DFT-PBEsol gives the (100) tetragonal NpPd₂Ge₂ surface (I4/mmm) (4.1 Å film) a mean distance to the nearest neighbour of 2.548 Å, a distance between the film's outermost nuclei of 2.639 Å and a shortest distance between two atoms of 2.445 Å.

DFT-r2SCAN predicts that the (100) tetragonal YZrGe surface (I4/mmm) (8.2 Å film) has a mean distance to the nearest neighbour of 2.889 Å, a distance between the film's outermost nuclei of 6.452 Å and a shortest distance between two atoms of 2.842 Å.

DFT-r2SCAN gives BeCdSnSiP4 (I-4) a hole mass (harmonic mean over directions) of 0.263 m_e, a shear modulus (Hill average) of 46.09 GPa, a Young's modulus (Hill average) of 116.0 GPa, an elastic constant C11 of 120.2 GPa, an elastic constant C12 of 56.50 GPa and an elastic constant C13 of 59.06 GPa.

PET-OMat-S (machine-learned potential) gives a neutral N vacancy (site 2 of 6) in W2MoAl3N6 (P3m1) (48-atom cell, from the pure elements) a defect formation energy of 2.11 eV.

DFT-PBEsol predicts that orthorhombic Ba₃Sr (Cmcm) has an energy of formation of 0.00 eV/atom.

HSE12s predicts that rhombohedral Ba₆IrPtAu₂ (R3) has a density of states within about 0.4 eV of the Fermi level of 0.583 states/eV per atom.

r²SCAN+rVV10 predicts that Sn(Si) (4-fold site) in tetragonal ScPt₂Si₂ (P4/nmm) (1 in 16) has a density of states within about 0.4 eV of the Fermi level of 0.423 states/eV per atom.

DFT-r2SCAN predicts that cubic HfZrIr₄ (F4̄3m) has a bulk modulus of 270 GPa.

DFT-PBEsol gives GaAl4As2Sb3 (Cm) (remark: without LO-TO splitting) a top optical phonon of 344 cm-1.

r²SCAN+SOC gives Pt(Cu)× in tetragonal PtPd₄Cu₄ (I4/mmm) (27-atom cell) a density of states within about 0.4 eV of the Fermi level of 0.875 states/eV per atom.

r²SCAN+D3(BJ)-ATM gives v(Rh)× in monoclinic AgRhF₄ (P2₁/c) (24-atom cell) a net spin moment of the cell of 2.997 μB and a largest spin moment on one atom of 0.447 μB.

DFT-HSE06 gives v(Zr)× in rhombohedral Zr₃N (R3̄c) (32-atom cell, N-rich) (remark: doubtful: it includes the strain energy of another functional's geometry) a defect formation energy of 2.66 eV.

vdW-DF2 predicts that v(Nb)× in tetragonal NbPd₄ (I4/m) (40-atom cell) has a density of states within about 0.4 eV of the Fermi level of 0.774 states/eV per atom.

HISS gives the (110) orthorhombic LuZn₂ surface (Imma) (9.1 Å film) a computed band gap of 0.00 eV.

DFT-HSE06 gives the (11-20) surface of In2Ga2P3As (P3m1) (10.1 Å film) a computed band gap of 1.94 eV.

PET-MAD-S 1.6 (machine-learned potential) gives As substituting for Sn in Cu2ZnSnS4 (I-42m) (1 in 4) a substitution energy of 1.58 eV.